crystal & space group & case & lab value & method & remark & result \\
\hline
Na$_{4}$AgCl$_{5}$ & #166 & - & - & PBEsol & - & calculated E$_{g}$^dir 2.864 eV \\
Mn$_{3}$TeO$_{8}$ & #12 & - & - & HSE06 & not the ground state & average DOS within approximately ±0.4 eV of the Fermi level 0.003 states/eV per atom; maximum local spin moment 3.478 μB \\
ordered AgGaS$_{1.5}$Te$_{0.5}$ & #5 & As replacing S (AsS) (site 1 of 2), 1 out of 12 & - & r²SCAN & - & substitution energy 1.69 eV \\
AuCu$_{2}$InS$_{4}$ & #121 & neutral Au vacancy (VAu), 32-atom supercell, elemental reference states & - & r²SCAN & - & formation enthalpy 0.90 eV \\
SrPdP & #109 & (100) surface, 6.3 Å thin film & - & LDA & doubtful: it includes the strain energy of another functional's geometry & E$_{surf}$ 1.37 J m-2 \\
Mg4Ag3Sn & R-3m & (11-20) surface, 11.8 Å film & - & r²SCAN & - & work function φ 3.97 eV \\
Mg3Y3CuZn2 & P-62m & (10-10) surface, 12.8 Å film & - & r²SCAN & - & work function φ 3.09 eV \\
AlBNP & #26 & Ga replacing B (GaB), 1 out of 8 & - & OFR2 & - & calculated largest gap near E$_{F}$ 1.055 eV; calculated HOMO-LUMO gap 1.055 eV \\
Au$_{3}$InSbBi & #11 & (010) surface, 6.1 Å thin film & - & GAM & - & work function φ 4.20 eV \\
YCo$_{2}$Ge$_{2}$ & #129 & (100) surface, 8.0 Å thin film & - & r²SCAN & - & average DOS within approximately ±0.2 eV of the Fermi level 0.642 states/eV per atom \\
In$_{5}$SnSb$_{3}$Te & #1 & neutral In vacancy (VIn) (site 3 of 5), 30-atom supercell, elemental reference states & - & HSE06 & doubtful: it includes the strain energy of another functional's geometry & formation enthalpy 2.54 eV \\
Y$_{2}$HfIr$_{3}$ & #123 & neutral Hf on the Y site (HfY), 24-atom supercell, elemental reference states & - & r²SCAN & - & formation enthalpy 0.10 eV \\
ordered K$_{0.5}$Li$_{0.5}$Br & #63 & neutral Li vacancy (VLi), 32-atom supercell & - & MGGAC & doubtful: the moment doesn't fit the electron count, so bands are partly filled on this k-mesh & calculated largest gap near E$_{F}$ 6.066 eV; calculated HOMO-LUMO gap 0.000 eV \\
TiMoAlN & #164 & Cl replacing N (ClN) (next to 6 Mo), 1 out of 8 & - & r²SCAN & - & average DOS within approximately ±0.4 eV of the Fermi level 0.495 states/eV per atom \\
PdBaGeSi2 & I4mm, #107 & - & - & rev-vdW-DF2 & - & calculated energy gap 0.00 eV \\
FeB-type ZrGe & - & (110) surface, 3.4 Å thin film & bulk ZrGe (Pnma): band gap 0 eV (metallic, no gap) & HISS+SOC & - & calculated energy gap 0.00 eV \\
CoNb$_{3}$S$_{6}$ & #182 & Sn replacing Co (SnCo), 1 out of 4 & - & HSE06 & - & average DOS within approximately ±0.4 eV of the Fermi level 0.154 states/eV per atom \\
Ru$_{3}$Ir$_{2}$Co & #164 & (10$\bar{1}$0) surface, 6.9 Å thin film & - & LDA & - & net magnetic moment μ 0.22 μ_B/atom \\
In2BiTe & Cmcm & (001) surface, 6.1 Å film & - & HSE06 & doubtful & average DOS within approximately ±0.2 eV of the Fermi level 0.266 states/eV per atom \\
Rb$_{2}$TeAt$_{6}$ & #87 & (101) surface, 20.2 Å thin film & - & PBEsol & - & calculated energy gap 1.08 eV \\
Hg$_{2}$ZnS$_{2}$Se & #8 & Te replacing S (TeS) (site 4 of 4), 1 out of 12 & - & PBEsol & - & substitution energy 0.58 eV \\
AgHS & Ama2 & (110) surface, 10.8 Å film & - & PBEsol+D3(BJ) & doubtful: it includes the strain energy of another functional's geometry & E$_{surf}$ 0.34 J m-2 \\
Mg$_{6}$SiO$_{8}$ & #225 & neutral Mg vacancy (VMg), 60-atom supercell & - & HLE16 & - & total spin moment m$_{s}$ of the cell 2 μB; maximum local spin moment 0.261 μB \\
Sc$_{2}$InS & - & (11$\bar{2}$0) surface slab, film thickness ~9 Å, plane indexed on the ordered lattice & - & HSE06 & - & work function φ 2.81 eV \\
NbSe$_{2}$ & #194 & W replacing Nb (WNb) (site 1 of 2), doped with 25% tungsten & - & LDA & - & average DOS within approximately ±0.4 eV of the Fermi level 0.538 states/eV per atom \\
Au2Zn3Sn2 & P63/mmc & Cd substituting for Au (11-fold site), 1 in 12 & - & optB88-vdW & doubtful: it includes the strain energy of another functional's geometry & substitution energy 0.98 eV \\
K$_{3}$ScTa$_{2}$O$_{9}$ & #164 & neutral O vacancy (VO) (next to 1 Sc and 1 Ta), 30-atom supercell, elemental reference states & - & PBEsol & - & formation enthalpy -0.26 eV \\
Mg2Sc2Pd5Pt7 & I-42m & - & - & r²SCAN & - & ΔH$_{f}$ -0.80 eV atom⁻¹ \\
Ag$_{9}$Cu$_{9}$Al$_{16}$In$_{2}$ & #8 & dopants close together & - & r²SCAN & - & minimum distance between the two indium atoms 3.029 Å \\
YZr4O9 & P1 & neutral O vacancy (site 2 of 9), 28-atom cell & - & r²SCAN & - & average DOS within approximately ±0.4 eV of the Fermi level 0.134 states/eV per atom \\
YRuZn2 & I4/mmm & (100) surface, 4.0 Å film & - & r²SCAN & - & mean nearest-neighbor separation 2.645 Å; slab thickness d between the centres of the outermost atoms 3.339 Å; minimum atomic pair distance r$_{min}$ 2.627 Å \\
Pt$_{2}$NiCu$_{5}$ & #47 & - & - & vdW-DF-cx & - & average DOS within approximately ±0.4 eV of the Fermi level 0.924 states/eV per atom \\